* KAuS [Cmcm], [001] axis strained by -2.4%, remaining dimensions unchanged: DFT (PBEsol) conduction-band effective mass 0.42 m_0
* columbite CaNb$_{2}$O$_{6}$, (001) biaxial strain, ε = +0.75%: DFT-LDA (remark: doubtful) conduction-band effective mass 4.00 m_0
* Cs$_{2}$PbGeI$_{6}$ [Fm-3m], (001) biaxial strain, ε = +3%: DFT (PBEsol) conduction-band effective mass 0.14 m_0
* ordered InTe$_{0.5}$Se$_{0.5}$ [Cm], (001) biaxial strain, ε = -3.6%: PBE+D3(BJ) conduction-band effective mass 0.10 m_0
* BaBi2Te4, sheet: DFT (PBE) conduction-band effective mass 0.11 m_0
* ordered W$_{0.5}$Mo$_{0.5}$O$_{2}$ [P-3m1]: DFT-LDA conduction-band effective mass 0.63 m_0
* PbTa$_{2}$O$_{6}$ [Pnma], [001] axis strained by +1.6%, remaining dimensions unchanged: DFT (PBEsol) conduction-band effective mass 1.10 m_0
* In$_{2}$AlPAs$_{2}$ [Cm], uniaxial strain ε = +0.8% along [010]: vdW-DF conduction-band effective mass 0.08 m_0
* ordered Hf$_{0.5}$Ti$_{0.5}$O$_{2}$ [Pmn2$_{1}$], +3.38% shear deformation between [001] and [010]: DFT-LDA conduction-band effective mass 1.00 m_0
* ordered Cd$_{0.5}$Zn$_{0.5}$S [P3m1], +4.5% biaxial (11-20) strain at constant perpendicular cell length: PBEsol+D3 conduction-band effective mass 0.12 m_0
* ferroelectric LiTaO$_{3}$, (11-20) biaxial strain, ε = -1.2%: DFT (PBEsol) conduction-band effective mass 0.87 m_0
* Ag5Ti2F13 [C2/m], +1% biaxial strain in the (001) plane: DFT (PBEsol) conduction-band effective mass 0.86 m_0
* ZrO2 [Pca21], -3.6% biaxial strain in the (100) plane, other dimensions held: DFT (PBE) conduction-band effective mass 1.08 m_0
* CaZrO$_{2}$I$_{2}$ [P4mm]: DFT-LDA conduction-band effective mass 0.71 m_0
* MgP$_{2}$SnS$_{6}$, two-dimensional structure, isotropic in-plane strain of +1.6%: r2SCAN meta-GGA conduction-band effective mass 0.69 m_0
* In2GaAlO6 [P-6m2]: PBE+D3 conduction-band effective mass 0.24 m_0
* Cs$_{2}$LiInCl$_{6}$ [R-3m]: r2SCAN meta-GGA conduction-band effective mass 0.83 m_0
* CsCu$_{2}$I$_{3}$ [Cmcm], +2.25% biaxial (010) strain at constant perpendicular cell length: DFT (PBEsol) conduction-band effective mass 0.25 m_0
* Pb$_{3}$TiO$_{5}$ [I4/mcm]: DFT (PBEsol) conduction-band effective mass 0.85 m_0
* SiO2 [P6222]: GLLB-SC conduction-band effective mass 0.56 m_0 [lab value: SiO2 (amorphous): electron mass 0.5 m_e (film, tunnelling effective mass, thermally grown thin oxide, Fowler-Nordheim tunnelling)]
* ordered YTa$_{0.5}$Nb$_{0.5}$O$_{4}$ [C222], [001] axis strained by +2.4%, remaining dimensions unchanged: DFT (PBE) (remark: doubtful) conduction-band effective mass 0.51 m_0
* ordered MoSe$_{0.5}$S$_{1.5}$, two-dimensional structure: DFT (PBE) conduction-band effective mass 0.48 m_0
* ordered PbHf$_{0.5}$Ti$_{0.5}$O$_{3}$ [Amm2]: PBEsol+U (remark: doubtful) conduction-band effective mass 0.33 m_0
* YSc$_{2}$In$_{2}$N$_{5}$ [R3m]: DFT (PBE) conduction-band effective mass 0.56 m_0
* ordered K$_{0.5}$Na$_{0.5}$Br [P-3m1]: rSCAN conduction-band effective mass 0.36 m_0
* α-SnSe [Pnma], +1.5% uniaxial strain along [100]: LAK (remark: doubtful: the k-points may have missed a band edge, or a crossing of bands) conduction-band effective mass 0.23 m_0
* ordered In$_{0.5}$Ga$_{0.25}$Al$_{0.25}$N [P3m1], +1% biaxial (0001) strain at constant perpendicular cell length: DFT (PBEsol) conduction-band effective mass 0.09 m_0
* ordered Mg$_{0.5}$Zn$_{0.5}$O [P3m1]: DFT (PBE) conduction-band effective mass 0.25 m_0
* Sc$_{2}$InN$_{3}$ [Immm], uniaxial strain ε = -2% along [010]: DFT (PBE) conduction-band effective mass 0.42 m_0
* ordered Ga$_{0.75}$Al$_{0.25}$N [Cm], uniaxial strain ε = +3% along [001]: DFT (PBEsol) conduction-band effective mass 0.20 m_0
* ordered Mg$_{0.875}$Zn$_{0.125}$O [Cmmm], [100] axis strained by -2.25%, remaining dimensions unchanged: DFT (PBE) conduction-band effective mass 0.35 m_0
* ordered Hf$_{0.5}$Zr$_{0.5}$O$_{2}$ [I4$_{1}$/a], uniaxial strain ε = +1.2% along [001]: DFT (PBEsol) conduction-band effective mass 0.84 m_0